Ca in a 10 nm thick Ga18In18N36 layer by HSE06 with charge correction → trap energy measured from the top of the valence band 0.5292 eV